tetragonal NV8 (100) (P4_2/mnm), 4.3 Å thick film by HSE06 hybrid DFT => work function Φ 4.61 eV
Mg4Ag5Sn (P4/mmm), (110) surface, 7.2 Å film by MVS => work function Φ 4.07 eV
cubic LaN2 (110) (Fm-3m), 4.1 Å thick film by DFT-LDA (remark: doubtful: the cells may differ in a second way, such as a distortion that only some of them made, so their differences needn't come from the stated change) => work function Φ 3.29 eV
tetragonal NiTi2 (100) (I4/mcm), 11.9 Å thick film by DFT-LDA => work function Φ 3.33 eV
tetragonal AgGaLa6 (100) (I4/mmm), 10.6 Å thick film by HSEsol => work function Φ 2.87 eV
tetragonal CoF4Rb2 (001) (I4/mmm), 20.5 Å thick film by BLYP => work function Φ 2.08 eV
RhIn2 (P-62m), (10-10) surface, 19.2 Å film by HSE06 hybrid DFT => work function Φ 4.20 eV
RhPdO2 (R-3m), (10-10) surface, 4.4 Å film by GGA-PBEsol => work function Φ 5.72 eV
monoclinic Au2In7Sr3 (100) (C2/m), 10.0 Å thick film by r2SCAN meta-GGA => work function Φ 3.43 eV
Ga2Ge4La3, thin (001)-oriented layer, about 8 Å thick, orientation given in the ordered crystal's axes, with zinc in place of the outermost gallium by HSE06 hybrid DFT => work function Φ 3.81 eV
monoclinic AgCoY4 (100) (C2/c), 12.2 Å thick film by r2SCAN meta-GGA => work function Φ 2.79 eV
In2ScZn, thin (001)-oriented layer, film thickness ca. 7 Å, {0001} surface in the underlying hexagonal setting, Ga substitution at the outermost In positions by GGA-PBEsol => work function Φ 3.82 eV
Mg3La3Au2In (P-62m), (10-10) surface, 19.6 Å film by HISS => work function Φ 2.86 eV
hexagonal MoSiV (10-10) (P-62m), 23.0 Å thick film by r2SCAN meta-GGA => work function Φ 4.58 eV
trigonal Al3CuPd2 (11-20) (P-3m1), 6.4 Å thick film by GGA-PBEsol => work function Φ 4.83 eV
MnCo5Ga4 (P4/mmm), (101) surface, 11.1 Å film by r2SCAN meta-GGA (remark: doubtful) => work function Φ 4.11 eV